When an O atom (bonded to 4 In; to 3 In and 1 Zn without the defect; 3.45 Å from the defect) at an O vacancy holding one H (charge -1; as H on metal; the missing O was bonded to 2 In and 1 Zn; nearest metals In at 1.4 Å, In at 2.0 Å, Zn at 3.1 Å, Zn at 3.2 Å and In at 3.7 Å) in In-Zn-O in the amorphous phase (In:Zn at. ratio 2:1) is calculated with HSE06 on r²SCAN geometries (remark: such values missed their lab check; a learned potential made the glass; metals trap two of the electrons, and in HSE06 such forms are almost never as stable as charge +1; includes a lasting rearrangement of the glass; the sign means little, as η is near 1), the ¹⁷O NMR quadrupolar coupling parameter C_Q is -2.39 MHz.

When an O atom (neighbours Ga at 1.86 Å (which has 4 O), In at 2.11 Å (5 O), In at 2.11 Å (6 O); 2.78 Å from the defect) at an O vacancy (charge +2; the missing O was bonded to 3 In and 1 Ga; nearest metals In at 2.4 Å, Ga at 2.5 Å, In at 2.5 Å, In at 2.6 Å and Ga at 3.3 Å) in In-Ga-O in the amorphous phase (In:Ga at. ratio 2:1) (smeared by 1 eV, energy axis anchored to the peak position measured for ZnO) is calculated with r²SCAN with half a core hole (remark: not checked against measurements; a learned potential made the glass; includes a lasting rearrangement of the glass), the O K-edge absorption intensity at the top of peak 1 of 3 (as a cross section) is 1.01 Mb, the O K-edge XAS intensity at the top of peak 2 of 3 (as a cross section) is 1.00 Mb and the maximum cross-section of the 3rd of 3 peaks in the O K-edge absorption spectrum is 0.70 Mb.

When an iron atom occupying a phosphorus lattice site in hexagonal molybdenum phosphide (#187) is calculated with r2SCAN meta-GGA (remark: not checked against measurements), the solution energy of Fe relative to bulk Fe and bulk P is 3.16 eV.

We ran RPBE ΔSCF on r²SCAN+rVV10 geometries on a Br atom (bonded to Si, and to Ru of the surface; one of 3 alike) of intact adsorbed SiBr4 on Ru(0001) surface with a 1/4 ML p(2×2) oxygen adlayer in hcp hollow sites (adsorbed at an areal density of 0.99/nm²) (remark: not checked against measurements; at best metastable, as a reacted form is lower) and found that its Br 3d5/2 binding energy shift relative to Br bonded to Si in gas-phase SiBr4 (work function of the adsorbate-free surface added) is -2.10 eV.